mBEEF gives a neutral vanadium-on-Al antisite in AlV3Zr2 in R-3m (24-atom supercell, elemental reference states) (remark: doubtful: it includes the strain energy of another functional's geometry) a formation enthalpy of 0.78 eV.